crystal & symmetry & system & theory & remark & specific surface energy [J/m2] \\
\hline
YAlO3 & R-3c & (11-20) surface, 8.0 Å film & RPBE & doubtful: it includes the strain energy of another functional's geometry & 1.14 \\
PdTe2 (10-10) surface & P-3m1 & 10.6 Å thick & PBEsol & doubtful: it includes the strain energy of another functional's geometry & 0.57 \\
chalcopyrite InGaP2 (110) surface & I-42d & 8.0 Å thick & PBEsol & - & 0.76 \\
TiVSi4 & F222 & (110) surface, 4.0 Å film & AM05 & doubtful: it includes the strain energy of another functional's geometry & 2.21 \\
Na4H3F (110) surface & P4/mmm & 7.1 Å thick & PBEsol+D3(BJ) & doubtful: it includes the strain energy of another functional's geometry & 0.47 \\
CoAgCu & P21/m & (010) surface, 4.0 Å film & MACE-MPA-0 (machine-learned potential) & - & 1.26 \\
RuGe (110) surface & Pm-3m & 8.6 Å thick & PET-OMat-S (machine-learned potential) & - & 1.19 \\
CoPtNi & P3m1 & (11-20) surface, 6.5 Å film & PBEsol & - & 2.40 \\
PbS (10-10) surface & P6_3mc & 14.2 Å thick & PBE & - & 0.27 \\
TiSi & Cmmm & (100) surface, 5.4 Å film & PBE & - & 1.67 \\
MgCdZn2O4 & Amm2 & (010) surface, 3.9 Å film & WC & doubtful: it includes the strain energy of another functional's geometry & 2.81 \\
Mg2BeCd2Te5 (11-20) surface & R3m & 6.8 Å thick & PET-OMat-S (machine-learned potential) & - & 0.23 \\